DFT results

Calculations on a Sb-for-Co substitution in fct PtCo (1 in every 16 substituted) with PBEsol+DMFT yield a maximum long-time d-shell magnetic moment in the paramagnetic phase of 1.569 μ_B and a maximum short-time (τ = 0) d-shell moment of 1.896 μ_B.